Simulation summary

Pt3Ni5GeSi3 [Pm]
functional: PBEsol+U
density of states within about 0.4 eV of the Fermi level: 0.218 states/eV per atom